{"compound": "F-terminated m-HfO2(-111) (18.3 F nm⁻²)", "system": "surface Hf atom (bonded to 5 F and 4 O; 2.1 Å below the surface's top heavy atom; one of 3 alike)", "method": "r²SCAN+rVV10", "remark": "the surface is metastable, as it has a lower form", "minimum bond distance r_min(Hf–F) [Å]": 1.89, "longest Hf-F bond distance [Å]": 2.35, "minimum bond distance r_min(Hf–O) [Å]": 2.14, "longest Hf-O bond distance [Å]": 2.57}